Computed values

Sr₂Zn₃Ga [Fmmm, #69]
functional: r2SCAN
reflectivity at 450 nm: 42 %
reflectivity at 550 nm: 64 %
reflectivity at 633 nm: 76 %
reflectivity at 650 nm: 77 %